Simulation summary

r²SCAN run on Ga₂V₃Ti₃ (space group No. 155) finished: DOS at the Fermi level = 0.75 per eV per atom